Computed values

When a surface O atom (bonded to 2 Sn, and to Sn of the adsorbate; 0.6 Å below the adsorbate-free surface's top heavy atom) beside the adsorbed product of the step (O)2Sn(NMe2)2* + H2O → (O)2Sn(NMe2)(OH)* + HNMe2 (earlier: Sn(NMe2)4 binds at O-H and loses NMe2 as HNMe2, then the grafted group loses NMe2 as HNMe2 to another O-H) on hydroxylated rutile SnO2(110) with terminal OH groups at 4.7 per nm² and bridging OH groups at 4.7 per nm² (adsorbate coverage of 0.78 per nm²) is calculated with r²SCAN+rVV10 (remark: one NMe2 had taken a further hydrogen beforehand, which the equation doesn't show; the product may have lower forms), the shortest bond length O-Sn is 2.10 Å, the longest bond length O-Sn is 2.15 Å and the bond length O-Sn (to the adsorbate) is 2.11 Å.